Calculated properties

## bare ruthenium(0001), reaction [C4H9S]* + HfCpCl3 → Cl* + [C4H9S]Hf(C5H5)Cl2 (HfCpCl3 = trichloro(cyclopentadienyl)hafnium) at a full inhibitor layer of butanethiol (bound by BuSH → C4H9S* + ½ H2; 5.7 per nm²), less one molecule per cell,, supercell area 1.57 nm², p_gas = 10 Pa
transition-state theory on r2SCAN+rVV10 results
remark: not checked against measurements; from a constrained structure, not a true saddle; with estimated vibrations
log10 of the attempt frequency for reaction from the adsorbed state in s⁻¹ at 250 °C: 12.0
common logarithm of the forward reaction rate coefficient (per second, from the adsorbed state) at 250 °C: -1.3

## OH-terminated amorphous SiO2 (4.1 OH nm⁻²), reaction O-H* + Ru(EtCp)(dmpd) → O-Ru(EtCp)* + Hdmpd (Ru(EtCp)(dmpd) = (2,4-dimethylpentadienyl)(ethylcyclopentadienyl)ruthenium) at a full inhibitor layer of butylphosphonic acid (bound by BuPO3H2 + OH* → PC4H10O3* + H2O; 3.4 per nm²), less one molecule per cell,, supercell area 1.45 nm², p_gas = 10 Pa
transition-state theory on r2SCAN+rVV10 results
remark: not checked against measurements; an unconfirmed saddle; one patch of a glass that a learned potential made; the slab has a lower form; with estimated vibrations
log10 of the attempt frequency for reaction from the adsorbed state in s⁻¹ at 250 °C: 13.4
common logarithm of the forward reaction rate coefficient (per second, from the adsorbed state) at 250 °C: -2.8

## OH-terminated amorphous HfO2 (6.7 OH nm⁻²), reaction Si(nBu)(OH)3 → Si(nBu)(OH)2* + OH* (Si(nBu)(OH)3 = butyltrihydroxysilane), supercell area 1.19 nm², p_gas = 10 Pa
transition-state theory on r2SCAN+rVV10 results
remark: this method missed its lab check on sticking probabilities; one patch of a glass that a learned potential made; other bonds change too; with estimated vibrations
log10 of the attempt frequency for reaction from the adsorbed state in s⁻¹ at 250 °C: 12.9
common logarithm of the forward reaction rate coefficient (per second, from the adsorbed state) at 250 °C: 5.6

## bare tungsten(110), reaction SiMe2(C2H4CF3)(NMe2) → SiMe2(C2H4CF3)* + NMe2* (SiMe2(C2H4CF3)(NMe2) = (dimethylamino)dimethyl(3,3,3-trifluoropropyl)silane), supercell area 1.13 nm², p_gas = 10 Pa
transition-state theory on r2SCAN+rVV10 results
remark: this method missed its lab check on sticking probabilities; a lower path may exist; crowded by its periodic images; with estimated vibrations
log10 of the attempt frequency for reaction from the adsorbed state in s⁻¹ at 250 °C: 11.8
common logarithm of the forward reaction rate coefficient (per second, from the adsorbed state) at 250 °C: 6.9

## Cu2O(100) with 5.6 bridging OH/nm² (model of native copper oxide), reaction Hf(NMe2)4 → Hf(NMe2)3* + NMe2* (Hf(NMe2)4 = tetrakis(dimethylamido)hafnium) at a full inhibitor layer of ethanol (bound by EtOH + OH* → C2H5O* + H2O; 5.6 per nm²), less one molecule per cell,, supercell area 1.43 nm², p_gas = 10 Pa
transition-state theory on r2SCAN+rVV10 results
remark: not checked against measurements; an unconfirmed saddle; with estimated vibrations
log10 of the attempt frequency for reaction from the adsorbed state in s⁻¹ at 250 °C: 8.8
common logarithm of the forward reaction rate coefficient (per second, from the adsorbed state) at 250 °C: -9.5

## bare copper(111), reaction Hf(NEtMe)4 → Hf(NEtMe)3* + NEtMe* (Hf(NEtMe)4 = tetrakis(ethylmethylamido)hafnium) at a full inhibitor layer of 3-hexyne (bound by hexyne → C6H9* + ½ H2; 2.7 per nm²), supercell area 1.48 nm², p_gas = 10 Pa
transition-state theory on r2SCAN+rVV10 results
remark: not checked against measurements; an unconfirmed saddle; with estimated vibrations
log10 of the attempt frequency for reaction from the adsorbed state in s⁻¹ at 250 °C: 10.9
common logarithm of the forward reaction rate coefficient (per second, from the adsorbed state) at 250 °C: -16.1

## amorphous Si3N4 surface with 4.3 NH2 nm⁻² and 4.3 NH nm⁻², reaction [C4H8O]* + Ru(chd)(CO)3 → [C4H8O]Ru(chd)(CO)2* + CO (Ru(chd)(CO)3 = tricarbonyl(1,3-cyclohexadiene)ruthenium) at a full inhibitor layer of butanal (bound by butanal → C4H8O*; 0.9 per nm²), supercell area 1.16 nm², p_gas = 10 Pa
transition-state theory on r2SCAN+rVV10 results
remark: not checked against measurements; a structure isn't fully relaxed; from a constrained structure, not a true saddle; its edge-sharing tetrahedra may be unusually reactive; one patch of a glass that a learned potential made; the slab has a lower form; with estimated vibrations
log10 of the attempt frequency for reaction from the adsorbed state in s⁻¹ at 250 °C: 13.1
common logarithm of the forward reaction rate coefficient (per second, from the adsorbed state) at 250 °C: -26.2

## OH-terminated amorphous TiO2 (4.1 OH nm⁻²), reaction [C6H6N]* + Ru(tmm)(CO)3 → [C6H6N]Ru(tmm)(CO)2* + CO (Ru(tmm)(CO)3 = tricarbonyl(trimethylenemethane)ruthenium) at a full inhibitor layer of aniline (bound by aniline + OH* → C6H6N* + H2O; 2.7 per nm²), less one molecule per cell,, supercell area 1.46 nm², p_gas = 10 Pa
transition-state theory on r2SCAN+rVV10 results
remark: not checked against measurements; from a constrained structure, not a true saddle; one patch of a glass that a learned potential made; with estimated vibrations
log10 of the attempt frequency for reaction from the adsorbed state in s⁻¹ at 250 °C: 12.8
common logarithm of the forward reaction rate coefficient (per second, from the adsorbed state) at 250 °C: -5.3

## OH-terminated amorphous InGaZnO4 (6.9 OH nm⁻²), reaction O-H* + HfCl4 → O-HfCl3* + HCl at a full inhibitor layer of butanethiol (bound by BuSH + OH* → C4H9S* + H2O; 5.2 per nm²), supercell area 1.16 nm², p_gas = 10 Pa
transition-state theory on r2SCAN+rVV10 results
remark: not checked against measurements; a higher saddle may lie on the way; from a constrained structure, not a true saddle; one patch of a glass that a learned potential made; the slab has a lower form; the true top may be higher; with estimated vibrations
log10 of the attempt frequency for reaction from the adsorbed state in s⁻¹ at 250 °C: 13.1
common logarithm of the forward reaction rate coefficient (per second, from the adsorbed state) at 250 °C: 2.2

## clean TiN(100), reaction HfCp2Cl2 → C10H9Cl2Hf* + H* (by C-H scission, with the H going to the surface's N; HfCp2Cl2 = dichlorobis(cyclopentadienyl)hafnium), supercell area 1.16 nm², p_gas = 10 Pa
transition-state theory on r2SCAN+rVV10 results
remark: this method missed its lab check on sticking probabilities; with estimated vibrations
log10 of the attempt frequency for reaction from the adsorbed state in s⁻¹ at 250 °C: 12.3
common logarithm of the forward reaction rate coefficient (per second, from the adsorbed state) at 250 °C: 4.7

## amorphous Al2O3 with 7.2 OH per nm², reaction MoCl5 → MoCl4* + Cl* at a full inhibitor layer of hexanethiol (bound by HexSH + OH* → C6H13S* + H2O; 4.5 per nm²), 1.11 nm² cell, gas at 10 Pa
transition-state theory on r2SCAN+rVV10 results
remark: not checked against measurements; a higher saddle may lie on the way; a surface atom is drawn up, over an unknown barrier; an unconfirmed saddle; one patch of a glass that a learned potential made; the slab has a lower form; with estimated vibrations
log10 of the attempt frequency for reaction from the adsorbed state in s⁻¹ at 400 °C: 10.3
common logarithm of the forward reaction rate coefficient (per second, from the adsorbed state) at 400 °C: -1.3

## bare Mo(110), reaction Mo(NtBu)2(NMe2)2 → Mo(NtBu)(NMe2)2* + NtBu* (Mo(NtBu)2(NMe2)2 = bis(tert-butylimido)bis(dimethylamido)molybdenum) at a full inhibitor layer of 3-hexyne (bound by hexyne → C6H9* + ½ H2; 3.3 per nm²), less one molecule per cell,, 1.54 nm² cell, gas at 10 Pa
transition-state theory on r2SCAN+rVV10 results
remark: not checked against measurements; a higher saddle may lie on the way; from a constrained structure, not a true saddle; the inhibitors move aside, over an unknown barrier; with estimated vibrations
log10 of the attempt frequency for reaction from the adsorbed state in s⁻¹ at 250 °C: 9.5
common logarithm of the forward reaction rate coefficient (per second, from the adsorbed state) at 250 °C: -17.5

## hydroxylated monoclinic ZrO2(-111), with 4.5 bridging OH per nm², reaction O-[C5H13O2Si]* + MoO2Cl2 → O-MoO2Cl* + [C5H13O2Si]Cl* at a full inhibitor layer of trimethoxy(propyl)silane (bound by Si(nPr)(OMe)3 + H* → SiC5H13O2* + CH4O; 2.3 per nm²), less one molecule per cell,, 1.33 nm² cell, gas at 10 Pa
transition-state theory on r2SCAN+rVV10 results
remark: not checked against measurements; with estimated vibrations
log10 of the attempt frequency for reaction from the adsorbed state in s⁻¹ at 400 °C: 13.2
common logarithm of the forward reaction rate coefficient (per second, from the adsorbed state) at 400 °C: -3.3

## AlN(0001) with 3/4 ML NH2 and 1/4 ML NH3 on the top-layer Al atoms, reaction N-H* + Mo(C6H6)2 → N-Mo(C6H6)(C6H6·H)*, supercell area 1.00 nm², p_gas = 10 Pa
transition-state theory on r2SCAN+rVV10 results
remark: this method missed its lab check on sticking probabilities; a lower path may exist; an upper limit; the polar slab has an unscreened field; with estimated vibrations
log10 of the attempt frequency for reaction from the adsorbed state in s⁻¹ at 250 °C: 12.0
common logarithm of the forward reaction rate coefficient (per second, from the adsorbed state) at 250 °C: -22.1

## OH-terminated amorphous Ta2O5 (4.7 OH nm⁻²), reaction O-H* + MoCl5 → O-MoCl4* + HCl at a full inhibitor layer of aniline (bound by aniline + OH* → C6H6N* + H2O; 3.9 per nm²), less one molecule per cell,, supercell area 1.27 nm², p_gas = 10 Pa
transition-state theory on r2SCAN+rVV10 results
remark: not checked against measurements; one patch of a glass that a learned potential made; the adsorbed precursor is ionized, so this holds only at about one per cell; the slab has a lower form; with estimated vibrations
log10 of the attempt frequency for reaction from the adsorbed state in s⁻¹ at 400 °C: 12.3
common logarithm of the forward reaction rate coefficient (per second, from the adsorbed state) at 400 °C: 7.4